DFT results

DFT-PBEsol gives the Al solute atom at the (110) surface of W (Im-3m) (unreconstructed vicinal (5 4 -1) surface, steps along [1-11], terrace width 11.6 Å, one Al per 8.2 Å of step length, Al adatom attached to the step) a height h above the ideal (unrelaxed) step edge of -0.18 Å, a signed horizontal distance from the ideal, unrelaxed step edge (downhill positive) of 2.45 Å and a nearest Al–W separation of 2.61 Å. DFT-PBEsol gives the Pt solute atom at the (111) surface of Cu (Fm-3m) (surface: vicinal (332) (unreconstructed), step: B (close-packed, triangular microfacet), terrace width: 11.7 Å, line density: 1 Pt/7.6 Å of step, site: substitutional Pt_Cu in the step edge) a height h above the ideal (unrelaxed) step edge of -0.07 Å, a signed horizontal distance from the ideal, unrelaxed step edge (downhill positive) of -0.06 Å and a nearest Pt–Cu separation of 2.50 Å. DFT-PBEsol gives atomic oxygen adsorbed on the (111) surface of Co (Fm-3m) (O in an hcp site at the close-packed B-type step (triangular microfacet) of unreconstructed vicinal (332), coordinated to 1 step-edge Co and 2 terrace Co, terrace width 11.3 Å, one O per 7.3 Å of step) a height h above the ideal (unrelaxed) step edge of 1.10 Å, a signed horizontal distance from the ideal, unrelaxed step edge (downhill positive) of -1.34 Å and a nearest O–Co separation of 1.82 Å. DFT-PBEsol predicts that the Mo solute atom at the (111) surface of Ir (Fm-3m) (surface: vicinal (332) (unreconstructed), step: B (close-packed, triangular microfacet), terrace width: 12.5 Å, line density: 1 Mo/8.1 Å of step, site: substitutional Mo_Ir in the step edge) has a height h above the ideal (unrelaxed) step edge of -0.10 Å, a signed horizontal distance from the ideal, unrelaxed step edge (downhill positive) of -0.15 Å and a nearest Mo–Ir separation of 2.53 Å. DFT-PBEsol predicts that the Al solute atom at the (111) surface of Rh (Fm-3m) (surface: vicinal (332) (unreconstructed), step: B (close-packed, triangular microfacet), terrace width: 12.3 Å, line density: 1 Al/8.0 Å of step, site: substitutional Al_Rh in the step edge) has a height h above the ideal (unrelaxed) step edge of -0.12 Å, a signed horizontal distance from the ideal, unrelaxed step edge (downhill positive) of -0.12 Å and a nearest Al–Rh separation of 2.55 Å.